crystal & case & method & remark & result \\
\hline
bare (111)-oriented rhodium surface & S atom (in C4H4S; bonded to C, and to 2 Rh of the surface) of reacted thiophene (rearranged), coverage 1.01 × 10¹⁴ cm⁻² & r2SCAN ΔSCF on r2SCAN+rVV10 geometries & its lab check passed, but had no case like this; other products may be lower & S 2p3/2 BE (vs. E_F, one-point calibration to experiment) 162.36 eV \\
bare (0001)-oriented ruthenium surface & S atom (bonded to 4 F, and to 2 Ru of the surface) of intact adsorbed SF4, coverage 0.99 × 10¹⁴ cm⁻² & r2SCAN ΔSCF on r2SCAN+rVV10 geometries & its lab check passed, but had no case like this; at best metastable, as a reacted form is lower & S 2p3/2 BE (vs. E_F, one-point calibration to experiment) 166.39 eV \\
bare Si(100), with buckled dimers (p(2×2)) & S atom (bonded to 2 O) of intact adsorbed SO2, coverage 0.85 per nm² & PBEsol ΔSCF on r2SCAN+rVV10 geometries & its lab check passed, but had no case like this; less sure, as electrons probably drifted into a level that the hole pulls down & S 2p3/2 BE (vs. E_vac of the adsorbate-free surface, one-point calibration to experiment) 169.39 eV \\
bare Ir(111) & S atom (bonded to 4 F, and to Ir of the surface) of intact adsorbed SF4, coverage 0.98 per nm² & PBEsol ΔSCF on r2SCAN+rVV10 geometries & its lab check passed, but had no case like this; at best metastable, as a reacted form is lower & S 2p3/2 BE (vs. E_F, one-point calibration to experiment) 168.09 eV \\
uncovered (111) face of In2O3 in its bixbyite form & S atom (in C2H5S; bonded to C, and to 2 In of the surface) of reacted EtSH (split into C2H5S (on In) and H (on O)), coverage 0.56 × 10¹⁴ cm⁻² & r2SCAN ΔSCF on r2SCAN+rVV10 geometries & its lab check passed, but had no case like this; other products may be lower & S 2p3/2 BE (vs. E_vac of the adsorbate-free surface, one-point calibration to experiment) 167.03 eV \\
gaseous butanethiol (BuSH) & S atom (bonded to H and C), isolated molecule & HSE06 ΔSCF on r2SCAN+rVV10 geometries & - & S 2p3/2 BE (vs. E_vac, one-point calibration to experiment) 169.07 eV; S 2p3/2 core-level shift with respect to S bound to 2 H atoms in gaseous H2S -1.13 eV \\
clean β-Si3N4(0001) surface & S atom (in SH; bonded to H, and to Si of the surface; donating an H bond to N) of reacted H2S (split into SH (on Si) and H (on N)), coverage 0.67 × 10¹⁴ cm⁻² & PBEsol ΔSCF on r2SCAN+rVV10 geometries & its lab check passed, but had no case like this; the surface is metastable, as it has a lower form; other products may be lower & S 2p3/2 BE (vs. E_vac of the adsorbate-free surface, one-point calibration to experiment) 167.41 eV \\
clean NiSi(010) surface (indexed in Pnma with b as the shortest axis) & S atom (bonded to 2 C, and to Si of the surface) of intact adsorbed thiophene, coverage 0.89 × 10¹⁴ cm⁻² & PBEsol ΔSCF on r2SCAN+rVV10 geometries & its lab check passed, but had no case like this; the thin slab distorts; the surface is metastable, as it has a lower form & S 2p3/2 BE (vs. E_F, one-point calibration to experiment) 163.65 eV \\